{"formula": "HgTe", "sg": "Pm-3m", "expt.": "HgTe (cubic, F-43m): formation enthalpy = -32.2 kJ/mol (298 K)", "xc": "r²SCAN+D4", "formation energy per atom [eV per atom]": 0.26}
{"formula": "Ni₂Pt₃Sr", "sg": "P6/mmm", "xc": "r²SCAN", "formation energy per atom [eV per atom]": -0.51}
{"formula": "Al₂PtSr", "sg": "Cmcm", "xc": "GGA-PBE", "formation energy per atom [eV per atom]": -0.80}
{"formula": "F₆MoNaRb₂", "sg": "P4/mmm", "xc": "r²SCAN+U", "formation energy per atom [eV per atom]": -2.96}
{"formula": "O₇Pr₂Tc₂", "sg": "Fd3̄m", "xc": "r²SCAN", "formation energy per atom [eV per atom]": -2.62}
{"formula": "BeBr₄Li₄Te", "sg": "P3m1", "xc": "r²SCAN", "formation energy per atom [eV per atom]": -1.45}
{"formula": "Br₉Cs₃V₂", "sg": "P6₃/mmc", "xc": "r²SCAN+U", "formation energy per atom [eV per atom]": -1.55}
{"formula": "BCMo₂W", "sg": "Cmcm", "xc": "r²SCAN", "formation energy per atom [eV per atom]": -0.23}
{"formula": "As₄CaMgSi₂", "sg": "I4̄", "xc": "r²SCAN", "formation energy per atom [eV per atom]": -0.51}
{"formula": "CuFe₂InSe₄", "sg": "I4̄2m", "xc": "r²SCAN", "formation energy per atom [eV per atom]": -0.43}
{"formula": "Mn2Fe3Co4B2", "sg": "Cmmm", "xc": "GGA-PBE", "formation energy per atom [eV per atom]": -0.18}
{"formula": "Mo₂PbS₆Sn", "sg": "Pc", "xc": "r²SCAN", "formation energy per atom [eV per atom]": -0.79}